Computed values

## rhombohedral V₃CrSe₈ [R3̄m, rhombohedral], S-on-Se substitution (next to 1 Cr and 2 V), sublattice concentration 1/16
HISS results
net spin magnetic moment per cell: 11.78 Bohr magnetons
largest local spin magnetic moment μ_spin: 3.056 Bohr magnetons

## stannite-type CuMn₂InSe₄ [I4̄2m, tetragonal], Cr-on-Mn substitution, sublattice concentration 1/8
GGA-PBEsol results
net spin magnetic moment per cell: 1 Bohr magnetons
largest local spin magnetic moment μ_spin: 4.013 Bohr magnetons

## monoclinic Lu₂TaNbO₈ [P2, monoclinic], Zr-on-Lu substitution (site 2 of 2), sublattice concentration 1/4
r2SCAN+rVV10 results
net spin magnetic moment per cell: 1 Bohr magnetons
largest local spin magnetic moment μ_spin: 0.201 Bohr magnetons

## monoclinic LiCaMgSiN₃ [C2/m, monoclinic], O-on-N substitution (4-fold site), sublattice concentration 1/12
GGA-PBEsol results
net spin magnetic moment per cell: 1 Bohr magnetons
largest local spin magnetic moment μ_spin: 0.058 Bohr magnetons

## cooperite (platinum(II) sulfide), Nb-on-Pt substitution, sublattice concentration 1/16
LDA results
remark: doubtful
net spin magnetic moment per cell: 0.248 Bohr magnetons
largest local spin magnetic moment μ_spin: 0.129 Bohr magnetons

## Rb2NaAsF6 [Fm-3m], Cd substituting for Na, 1 in 4
LDA results
remark: doubtful
net spin magnetic moment per cell: 0.402 Bohr magnetons
largest local spin magnetic moment μ_spin: 0.139 Bohr magnetons

## YFBr₂, Te-on-Br substitution in a sheet, sublattice concentration 1/18
GAM results
net spin magnetic moment per cell: 1 Bohr magnetons
largest local spin magnetic moment μ_spin: 0.433 Bohr magnetons

## Sr3Ga3Ge2TaO14 [P321], Fe substituting for Ge, 1 in 4
AM05 results
net spin magnetic moment per cell: 4 Bohr magnetons
largest local spin magnetic moment μ_spin: 2.964 Bohr magnetons

## HfZrS₄, neutral missing S atom (next to 1 Hf and 2 Zr) in a sheet, 24-atom simulation cell
r2SCAN+D3(BJ)-ATM results
net spin magnetic moment per cell: 1.988 Bohr magnetons
largest local spin magnetic moment μ_spin: 0.377 Bohr magnetons

## monoclinic Cs₂ZnPo₂ [C2/c, monoclinic], Ba-on-Cs substitution, sublattice concentration 1/12
r2SCANh results
remark: doubtful
net spin magnetic moment per cell: 0.500 Bohr magnetons
largest local spin magnetic moment μ_spin: 0.156 Bohr magnetons

## Bi₂Sb₂S₃Te₃, neutral Bi-on-Te antisite (next to 2 Bi and 1 Sb) in a sheet, 20-atom simulation cell
TASK results
remark: doubtful: the moment doesn't fit the electron count, so bands are partly filled on this k-mesh
net spin magnetic moment per cell: 0.556 Bohr magnetons
largest local spin magnetic moment μ_spin: 0.065 Bohr magnetons

## α-MoO3 [Pnma], Gd substituting for Mo, 25% Gd
rVV10 results
net spin magnetic moment per cell: 6 Bohr magnetons
largest local spin magnetic moment μ_spin: 6.795 Bohr magnetons